Computed values

## a-SiO₂ surface terminated by 4.1 Si-CH₃ nm⁻², tricarbonyl(trimethylenemethane)ruthenium adsorbed, 1.45 nm² cell, gas at 10 Pa
transition-state theory on ωB97M-V//r2SCAN+rVV10 results
remark: not checked against measurements; one patch of a glass that a learned potential made; the slab may have a lower form
log10 θeq of the intact molecule at 250 °C, neglecting reactions: -8.2